Zr$_{4}$TeS$_{7}$ (space group Cm, #8) by HSE06+D3(BJ) (remark: doubtful: it includes the strain energy of another functional's geometry) => enthalpy of mixing ΔH$_{mix}$ from the P63mc end members ZrTe$_{2}$ and ZrS$_{2}$ 9.689 meV/atom